Task: estimate the HSE06 + Boltzmann transport with a constant mean free path result for monoclinic Hf4CuSi4 in #12 (r²SCAN geometry, b < c < a setting) (remark: the same calculation in r2SCAN missed its lab check).
Answer: apparent carrier density from the size of the mean Hall coefficient at 295 K 0.916 ×10²² cm⁻³ and Hall mobility at 295 K per nm of mean free path 3.13 cm²/(V s)

Task: estimate the transition-state theory on r2SCAN+rVV10 result for the reaction Ru(EtCp)2 → Ru(EtCp)* + EtCp* (Ru(EtCp)2 = bis(ethylcyclopentadienyl)ruthenium) on hydroxylated monoclinic ZrO2(-111), with 4.5 bridging OH per nm² (1.33 nm² cell, gas at 10 Pa) (remark: this method missed its lab check on sticking probabilities; the product can fall back, so it assumes a further step that takes 1 s; the saddle may be that of another motion; with estimated vibrations).
Answer: log10 of the net rate per site in s⁻¹, ignoring competing reactions (150 °C) -24.6, log10 of the net rate per site in s⁻¹, ignoring competing reactions (250 °C) -22.8, log10 of the net rate per site in s⁻¹, ignoring competing reactions (350 °C) -21.5 and log10 of the net rate per site in s⁻¹, ignoring competing reactions (450 °C) -20.6